compound; symmetry; case; method; remark; top optical phonon [cm-1]
CsLiMgS2; I-4m2; -; DFT-PBEsol; without LO-TO splitting; 398
lanthanum lutetium oxide LaLuO3; P-6m2, No. 187; -; DFT-PBEsol; without LO-TO splitting; 624
Ba2OPo; P4/nmm, No. 129; -; r2SCAN+D4; without LO-TO splitting; 363
barium nickel phosphide BaNi2P2; I4/mmm, No. 139; under biaxial strain of +3.6% in the (001) plane, other dimensions fixed; CHGNet 0.3.0 (machine-learned potential); without LO-TO splitting; 220
lead tin sulfide PbSn5S6; C2/m, No. 12; -; DFT-PBEsol; without LO-TO splitting; 228
BiSb3Te6; Pm; -; rVV10; without LO-TO splitting; 151
scandium aluminum gallium silicide Sc6AlGaSi4; C2/m, No. 12; (001) biaxial strain, ε = +1.6%; PET-OMAD-S (machine-learned potential); without LO-TO splitting; 376
Sc3VO4Br4; Fmm2; at 1.5 GPa; CHGNet 0.3.0+D3(BJ) (machine-learned potential); without LO-TO splitting; 576
Ca2HfVN4; P2/m; -; DFT-PBEsol; without LO-TO splitting; 668
B2 IrAl; Pm-3m; -; HSE12; without LO-TO splitting; 296
Y2Ga2AlN5; R-3m; on the lattice of Y2Sc2AlN5; PET-OMat-S (machine-learned potential); without LO-TO splitting; 607
RbCu3S2; C2/m; -; DFT-HSE06; without LO-TO splitting; 315